* MgV2O6 (space group No. 38): hybrid DFT (HSE06) calculated band gap E_g 3.74 eV